DFT results

When YTi₂TaO₈ in I4̄m2 is calculated with GAM, the calculated bandgap energy is 2.70 eV.

We ran PBEsol on half-Heusler TiCoSb in F-43m (+1.6% biaxial strain in the (001) plane) and found that its volume per atom is 16.8 Å³/atom.

When Ti₂CuAl₃ in P3m1 is calculated with PET-OMat-S (machine-learned potential), the min. optical phonon freq. at Γ (imag. as negative) is 67.49 cm⁻¹.

When WMoRuPt in Pmmm is calculated with r2SCAN, the polycrystalline shear wave velocity is 3.275 km s⁻¹ and the elastic Debye temperature θD is 440.7 K.

When NbW₃CN₃ in Amm2 is calculated with r2SCAN, the electrical resistivity at 300 K is 27.7 μΩ-cm.

When Pd4Se3S5 in P3m1 is calculated with HSE06+D3(BJ), the density of states within about 0.4 eV of the Fermi energy is 0.245 states/eV per atom.

We ran LDA on Cu₂Ga₂S₅ in P3̄m1 and found that its density of states within about 0.2 eV of the Fermi energy is 0.474 states/eV per atom.

We ran HLE16 on NaBeAs in P6̄m2 (remark: doubtful) and found that its electron effective mass is 0.81 mₑ.

We ran WC on Nb₂W₂VC₅ in P3m1 (remark: doubtful: it includes the strain energy of another functional's geometry) and found that its formation energy from the elements is -0.19 eV atom⁻¹.

We ran PET-OMAD-S+D3(BJ) (machine-learned potential) on K4Cu4SeS3 in Imm2 (+1.2% biaxial strain in the (010) plane) and found that its min. optical phonon freq. at Γ (imag. as negative) is 67.47 cm⁻¹.

When HgBe₂ZnS₂Se₂ in Cmm2 is calculated with PBEsol, the mean electronic dielectric constant ε∞ is 7.276 and the n∞ (orientational average) is 2.697.

We ran HSE06 on TiTa₂C₂ in Immm and found that its volume per atom is 12.6 Å³/atom.

When Sc₃YAl₂N₆ in P3̄m1 is calculated with vdW-DF-cx, the calculated smallest valence-to-conduction band gap at the same k-point is 1.059 eV.

We ran MACE-MPA-0 (machine-learned potential) on TiV₃O₆ in R3 and found that its min. optical phonon freq. at Γ (imag. as negative) is 172.9 cm⁻¹.

We ran r2SCAN on Ni4MgIn5Sn2 in P-42m and found that its density of states within about 0.4 eV of the Fermi energy is 0.424 states/eV per atom, its highest Γ-point phonon frequency of the simulation cell is 232.8 cm⁻¹ and its ΔE_mix vs. P4̄3m Ni₄Mg₃In₅ and P4̄3m Ni₄In₅Sn₃ is -4.471 meV atom⁻¹.

When CuGa₃As₂Te₂ in P4̄m2 (+1% biaxial (110) strain at constant perpendicular cell length) is calculated with evGW0@r2SCAN, the calculated bandgap energy is 0.58 eV.